Computed values

chalcopyrite CdSiAs2 by HSE → calculated least direct gap 1.43 eV, density 5.03 g/cm³, energy above competing phases -43 meV/atom [observed: band gap = 1.55 eV (chalcopyrite, 298 K, direct), density = 5.117 g/cm³ (chalcopyrite, X-ray)]
Zr2TiAlH [P4/mmm] by r²SCAN → magnetic moment 0.0 μB/atom
Zn4SCl6 [F-43m] by r²SCAN+rVV10 → density 2.87 g/cm³, cohesive energy 2.93 eV/atom
RaBaPb [Pnma] by HSE → calculated band gap 0.2 eV
CsTlBi2S4 [P2/m] by r²SCAN → density-of-states mass of the electrons 0.34 mₑ, electron mass in the lightest direction 0.21 mₑ, electron mass in the heaviest direction 0.51 mₑ, electrons' distance to the next band at their edge 0.69 eV, density-of-states mass of the holes 0.56 mₑ, hole mass in the lightest direction 0.49 mₑ
NdTmSbTe3 [Pmm2] by r²SCAN+rVV10 → volume 29 Å³/atom
Ba2ZrSeS3 [Immm] by r²SCAN+rVV10 → volume 29 Å³/atom
KI5O13 [C2] by GGA-PBEsol → volume 17 Å³/atom
Nb3Re3Si2B [P-62m] by anisotropic Eliashberg theory in PBEsol → superconducting temperature by anisotropic Eliashberg theory 5.5 K
Na3ZrSbO6 [R-3c] by r²SCAN → formation energy -2.2 eV/atom
InBr [Cmcm] by an optimally tuned hybrid (PBE-based, with a spin-orbit correction) → calculated excess of the least direct gap over the band gap, by the optimally tuned hybrid 0.34 eV
Ca2ScNbO6 [R3] by HSE → calculated band gap 5.2 eV